LiSnN (space group C2/m) by r²SCAN+rVV10 => R(450 nm) 33 %, R(550 nm) 30 %, R(633 nm) 33 %, R(650 nm) 34 %
VMnAl (space group P4/nmm, #129) by DFT-r2SCAN => unscreened Drude plasma energy 3.68 eV, minimum unscreened ħω_p over polarizations 2.34 eV, first (lowest) plasmon energy 16.86 eV, fraction of incident sunlight absorbed by an opaque specimen 44 %, daylight transmission at 10 nm thickness 18 %, hyperbolic bandwidth 0.00 eV
Ti₄Te₅S (space group C2/m, #12) by DFT-r2SCAN => V/N 23.6 Å³/atom
Cs6SrI8 (space group R-3) by r²SCAN+rVV10 => formation energy -1.81 eV/atom
Mg₂In₅Ga (space group Cmcm, #63) by DFT-r2SCAN => formation energy -0.04 eV/atom
CsAgUSe3 (space group Cmcm) by r²SCAN+rVV10 => conduction-band density-of-states effective mass 5.9 mₑ, effective density of states at the conduction band edge at 300 K 3.6e+20 per cm³, ΔE to next CB (same spin) 0.00 eV, absolute energy difference between the majority- and minority-spin conduction band edges 0.93 eV, mh* 1.8 mₑ, valence-band density-of-states effective mass 1.6 mₑ
TlMgInCl₆ (space group P3̄1c, #163) by r²SCAN+rVV10 => elastic stiffness constant C11 48.0 GPa, elastic stiffness constant C12 23.6 GPa, elastic stiffness constant C13 17.7 GPa, elastic stiffness constant C33 20.3 GPa, elastic stiffness constant C44 10.3 GPa, elastic stiffness constant C15 5.8 GPa
Ir₃Ga₂S₂ (space group R3̄m, #166) by DFT-r2SCAN => ωp 3.42 eV, root mean square (RMS) electron velocity on the Fermi surface 3.78 ×10⁵ m/s, bulk resistivity × electron mean free path 16.7 ×10⁻¹⁶ Ω m², minimum plasma energy ħω_p 3.39 eV, Drude plasma energy (maximum over directions) 3.43 eV, ρ × λ (best axis) 16.2 ×10⁻¹⁶ Ω m²
La₃RhO₇ (space group Cmcm, #63) by DFT-r2SCAN => G 54.7 GPa, elastic modulus 143 GPa, Poisson ratio (ν) 0.30, mass per unit volume 6.64 g/cm^3, modulus of hydrostatic compression 111 GPa, universal elastic anisotropy (AU) 0.62
InUF₆ (space group Fm3̄m, #225) by r²SCAN+U => shortest U–F distance 2.09 Å, shortest In–F distance 2.71 Å
HfNiAs (space group P6̄m2, #187) by DFT-r2SCAN => CIE L* 72, a* -2, b* 1, colour coordinate C* (CIELAB) 2
Sc₃PdGa₂ (space group P4/mmm, #123) by DFT-r2SCAN => shortest Sc–Pd distance 2.86 Å, shortest Sc–Ga distance 2.89 Å